Computed values

At the PBEsol level, Pd2Ge (space group No. 129) (biaxial ε∥ = +2.4%, (001) plane) shows a volume of 16 Å³/atom.
At the r2SCAN level, InGaAlN3 (space group P3m1) shows a volume of 12 Å³/atom.
According to PBEsol, TaMoRuIr5 (space group Pmm2) has a volume of 14 Å³/atom.
According to AM05, Rh5GaP (space group P4/mmm) has a volume of 14 Å³/atom.
According to MS0, In7P4As3 (space group No. 160) (ordered, space group R3m, 43% unlike pairs) has a volume of 27 Å³/atom.
According to SevenNet-l3i5 (machine-learned potential), Pd3In (space group No. 221) (uniaxial strain ∥ [111]: +1.6%) has a volume of 17 Å³/atom.
At the r2SCAN level, CrRu2MgZn (space group No. 59) (biaxial ε∥ = +0.75%, (100) plane) shows a volume of 14 Å³/atom.
At the r2SCAN+SOC level, Sc3Au2Al2Zn2 (space group No. 8) shows a volume of 18 Å³/atom.
According to MACE-MPA-0 (machine-learned potential), InScPt2Ga2 (space group P-3m1) has a volume of 18 Å³/atom.
At the rVV10 level, RhC4N2H4Br2 (space group No. 65) shows a volume of 13 Å³/atom.
According to AM05, MgMo5Se8 (space group F-43m) has a volume of 21 Å³/atom.
According to r2SCAN, CoNi2In4 (space group No. 166) has a volume of 19 Å³/atom.